## CaHfNbIr2 (I-4m2)
DFT-r2SCAN results
mean imaginary part of the interband dielectric function from 800 to 2500 nm: 29